Calculated properties

- NH2-terminated α-cristobalite SiO2(101) (4.9 NH2/nm²), band of the N-H stretch of weakly hydrogen-bonded NH2 bonded to Hf and Si (one mode per cell) at the reacting site after the step N-H* + HfCl4 → N-HfCl3* + HCl, cell area 1.6 nm²: r²SCAN+rVV10 (remark: such values missed their lab check in r2SCAN+rVV10; one of several forms of this termination; the product may have lower forms) harmonic vibrational wavenumber ν̃ 3381 cm⁻¹, harmonic frequency ω of the deuterated analog (D for H) 2456 cm⁻¹